Au3Ge2 [P-1], (010) surface, 21.0 Å film
functional: vdW-DF3-opt2
remark: doubtful: it includes the strain energy of another functional's geometry
γ_surf: 0.73 J/m²

InPd₂Sr [R3̄m]
functional: mBEEF
remark: doubtful
average Fermi velocity: 6.808 10⁵ m/s